Calculated properties

r²SCAN run on Hf2ZnAl2 (C2/m) finished: theoretical energy band gap = 0.0 eV
HSE run on nickel sulphate (P2₁/m) finished: theoretical energy band gap = 5.1 eV
HSE run on niobium pentafluoride (C2/m) finished: theoretical energy band gap = 7.0 eV
HSE run on BiCaLaO₆Sr (P4̄n2) finished: theoretical energy band gap = 4.1 eV